Calculated properties

We ran r²SCAN+D4 on a neutral Te vacancy (site 2 of 2) in Ga8Te2Se3S3 (P1) (32-atom cell, from the pure elements) (remark: doubtful: it includes the strain energy of another functional's geometry) and found that its E_form is 1.85 eV.
We ran r2SCAN on a neutral hydrogen interstitial defect (Hᵢ) in Mg₄RhCu₃ (P4/mmm) (32-atom cell, μi = μi(pure element)) and found that its E_form is -0.09 eV.
When the neutral chromium vacancy (V_Cr) in Nb₃Cr (Fm3̄m) (Nb-rich limit, 32-atom supercell) is calculated with PBEsol, the E_form is 2.99 eV.
We ran SevenNet-0 (machine-learned potential) on a neutral nitrogen interstitial defect (Nᵢ) in La₂RhSi₃ (P6/mmm) (24-atom cell, μi = μi(pure element)) and found that its E_form is -0.49 eV.
We ran SevenNet-0 (machine-learned potential) on the neutral copper vacancy (V_Cu) in AgCuHgGeSe₄ (I4̄) (32-atom cell, μi = μi(pure element)) and found that its E_form is 0.35 eV.
When the neutral zinc vacancy (V_Zn) in La₂Pd₅Zn₂ (P4/mmm) (36-atom cell, μi = μi(pure element)) is calculated with SOGGA (remark: doubtful: it includes the strain energy of another functional's geometry), the E_form is 1.51 eV.
When the neutral zinc vacancy (V_Zn) (site 1 of 3) in ordered Mg₀.₄Zn₀.₆S₀.₈Se₀.₂ (Imm2) (30-atom cell, μi = μi(pure element)) is calculated with r²SCAN+D4 (remark: doubtful: it includes the strain energy of another functional's geometry), the E_form is 4.62 eV.
When the neutral phosphorus vacancy (V_P) in CsRbAuP (P2₁/m) (32-atom cell, μi = μi(pure element)) is calculated with PBEsol, the E_form is 2.60 eV.
When a neutral Ta vacancy in TaWCN (P-6m2) (32-atom cell, from the pure elements) is calculated with HSE06 (remark: doubtful: it includes the strain energy of another functional's geometry), the E_form is 4.42 eV.
When the neutral magnesium vacancy (V_Mg) (site 2 of 2) in Mg₇TiH₁₆ (Fm3̄m) (24-atom cell, μi = μi(pure element)) is calculated with r2SCAN, the E_form is 2.13 eV.
We ran HSE06 on the neutral sulfur vacancy (V_S) (site 2 of 3) in ordered InTe₀.₂₅S₀.₇₅ (Pm) (32-atom cell, μi = μi(pure element)) (remark: doubtful: it includes the strain energy of another functional's geometry) and found that its E_form is 2.51 eV.
When the neutral aluminum vacancy (V_Al) (12-fold site) in CoAl₆Si₂ (P31m) (27-atom cell, μi = μi(pure element)) is calculated with SCAN+rVV10, the E_form is 1.67 eV.
When the neutral oxygen vacancy (V_O) in Zr₃GaO (Cmcm) (30-atom cell, μi = μi(pure element)) is calculated with LDA (remark: doubtful: it includes the strain energy of another functional's geometry), the E_form is 6.51 eV.
When a neutral Ni vacancy in MoPtNi4 (F-43m) (24-atom cell, from the pure elements) is calculated with r²SCAN+rVV10, the E_form is 0.90 eV.
We ran SevenNet-l3i5 (machine-learned potential) on a neutral hydrogen interstitial defect (Hᵢ) in Ta₄SiC₂ (Cmcm) (42-atom cell, μi = μi(pure element)) and found that its E_form is 0.16 eV.
When the neutral bromine vacancy (V_Br) (site 2 of 3) in ordered La₂Br₂.₅Cl₀.₅ (C2/m) (30-atom cell, μi = μi(pure element)) is calculated with TM (remark: doubtful: it includes the strain energy of another functional's geometry), the E_form is 4.26 eV.